DFT results

Cl3Er (Cmcm) / hybrid DFT (HSE06) (remark: 4f levels left out) / theoretical min. direct gap 4.96 eV